Task: estimate the r2SCAN+SOC result for the rhombohedral V-Mo compound V4Mo (0001) surface (space group R-3m) (slab thickness = 8.7 Å).
Answer: work function 3.70 eV

Q: What does vdW-DF-cx give for the rhombohedral La-Ir-Ag compound La2IrAg (11-20) surface (space group R-3m) (slab thickness = 6.3 Å)?
A: The work function is 2.76 eV.

Q: What does r²SCAN give for a (001) film of La3RhSe2 (about 9 Å thick (on the ordered crystal's own axes), with S for the outermost Se)?
A: The work function is 2.33 eV.

Task: estimate the BLYP result for the tetragonal La-Ir-Ga compound LaIr2Ga2 (100) surface (space group P4/nmm) (slab thickness = 8.5 Å).
Answer: work function 3.34 eV

Task: estimate the r²SCAN result for a (100) slab of monoclinic Zr3Ta2C5 (zirconium tantalum carbide) (space group C2/m) (slab thickness = 18.7 Å).
Answer: work function 4.64 eV

Task: estimate the HSE result for a (100) slab of tetragonal HfFe4Ge2 (hafnium iron germanide) (space group P4_2/mnm) (slab thickness = 6.9 Å).
Answer: work function 4.64 eV

Q: What does r²SCAN give for the (100) surface of V7Rh (space group I4/mmm) (4.2 Å film)?
A: The work function is 4.63 eV.

Q: What does N12 give for the monoclinic Ta-Mo compound Ta3Mo (100) surface (space group C2/m) (slab thickness = 9.2 Å)?
A: The work function is 4.40 eV.

Q: What does r2SCAN+rVV10 give for a (001) slab of orthorhombic NbFeGe (niobium iron germanide) (space group Pnma) (slab thickness = 10.5 Å)?
A: The work function is 4.20 eV.

Q: What does r²SCAN give for the (110) surface of Sr2MgZn (space group P4/mmm) (8.2 Å film)?
A: The work function is 2.67 eV.

Task: estimate the HSE result for the (110) surface of HfPt2Au (space group P4/mmm) (7.3 Å film).
Answer: work function 4.79 eV

Task: estimate the MS0 result for the cubic Y-Ag-Al compound YAg2Al (110) surface (space group Fm-3m) (slab thickness = 11.9 Å).
Answer: work function 3.57 eV

Q: What does GGA-PBEsol give for the (11-20) surface of Na2Ta2SeS3 (space group P3m1) (5.1 Å film)?
A: The work function is 3.68 eV.

Task: estimate the optPBE-vdW result for the orthorhombic Sc-Pt-Al compound ScPtAl (001) surface (space group Pnma) (slab thickness = 15.0 Å).
Answer: work function 3.78 eV

Q: What does WC give for the cubic V-W compound VW3 (110) surface (space group Fm-3m) (slab thickness = 6.6 Å)?
A: The work function is 4.89 eV.

Task: estimate the r²SCAN result for the monoclinic W-Mo compound W3Mo4 (110) surface (space group C2/m) (slab thickness = 12.9 Å).
Answer: work function 4.36 eV

Task: estimate the r2SCAN+rVV10 result for the (10-10) surface of Fe2Co3Ge (space group P-3m1) (10.3 Å film).
Answer: work function 4.44 eV

Task: estimate the r²SCAN result for the tetragonal Sc2Mn2CSi2 (100) surface (space group I4/mmm) (slab thickness = 3.8 Å).
Answer: work function 3.61 eV

In experiments on Ni2Si (Pnma), the work function is 4.94 eV.
Q: What does LDA give for a (111) slab of cubic Ni2Si (nickel silicide) (space group Fm-3m) (slab thickness = 15.2 Å)?
A: The work function is 4.54 eV.

Q: What does r²SCAN give for the (100) surface of Ir3Ni7 (space group C2/m) (12.6 Å film)?
A: The work function is 4.68 eV.

Task: estimate the r²SCAN result for the tetragonal Sc-Ni-Al compound Sc2NiAl (110) surface (space group P4/mmm) (slab thickness = 6.8 Å).
Answer: work function 3.89 eV

Task: estimate the HSE12s+SOC result for the tetragonal Sr-Ca-Au compound SrCa2Au (110) surface (space group P4mm) (slab thickness = 10.6 Å).
Answer: work function 2.75 eV

Q: What does r2SCAN+rVV10 give for the (001) surface of InNiO3 (space group Pnma) (10.2 Å film)?
A: The work function is 6.06 eV.

Task: estimate the HSE result for the tetragonal Mo4BSi (110) surface (space group P4/mcc) (slab thickness = 8.1 Å).
Answer: work function 4.15 eV

Q: What does optB88-vdW give for the tetragonal Sc-Ag compound ScAg8 (110) surface (space group I4/mmm) (slab thickness = 12.2 Å)?
A: The work function is 4.40 eV.

Task: estimate the r2SCAN+SOC result for the (10-10) surface of Y6GaSn2 (space group P-62m) (7.1 Å film).
Answer: work function 3.08 eV

Q: What does r²SCAN give for F substituting for H in a sheet of LuHCl (1 in 8) (remark: doubtful)?
A: The work function is 3.20 eV.

Task: estimate the r²SCAN result for the (001) surface of CaInF6 (space group Fm-3m) (17.2 Å film).
Answer: work function 10.13 eV

Task: estimate the vdW-DF3-opt2 result for V(Sb) (q = 0) (next to 1 Se and 5 Te) in a sheet of Sb6SeTe8 (30-atom supercell).
Answer: work function 4.88 eV

Q: What does HSE give for the trigonal Co-Au-Sn compound Co3AuSn2 (10-10) surface (space group P-3m1) (slab thickness = 7.5 Å)?
A: The work function is 4.51 eV.

Q: What does HSE give for the monoclinic In-Ga-Al compound InGa4Al (110) surface (space group C2/m) (slab thickness = 11.8 Å)?
A: The work function is 4.35 eV.

Q: What does HSE give for a (001) slab of tetragonal MnGaGe (manganese gallium germanide) (space group I4/mmm) (slab thickness = 11.5 Å) (remark: doubtful)?
A: The work function is 4.90 eV.